Calculated properties

crystal & symmetry & system & measured & theory & avg. m$_h$* at the HSE06 level [m₀] \\
\hline
ZnO & F-43m & - & ZnO (wurtzite, P63mc): hole mass 0.59 m_e (single value) & HSE06 with spin-orbit coupling where it matters, averaged at 300 K, over all directions & 1.58 \\
TlInGa2Se4 & I422 & - & - & HSE06 with spin-orbit coupling where it matters, averaged at 300 K, over all directions & 0.54 \\
Cd$_4$Te$_2$SeS & I$\bar{4}$, No. 82 & carriers: holes & - & HSE06 with spin-orbit coupling where it matters, averaged at 300 K, over all directions & 0.66 \\
Ca4N2S & Pnma & carriers: holes & - & HSE06 with spin-orbit coupling where it matters, averaged at 300 K, over all directions & 1.76 \\
Cd$_3$Te$_2$S & P3m1, No. 156 & - & - & HSE06 with spin-orbit coupling where it matters, averaged at 300 K, over all directions & 0.31 \\
InO & I4/mmm, No. 139 & - & - & HSE06 with spin-orbit coupling where it matters, averaged at 300 K, over all directions & 0.37 \\
GaCdON & Pca2$_1$, No. 29 & - & - & HSE06 with spin-orbit coupling where it matters, averaged at 300 K, over all directions & 1.23 \\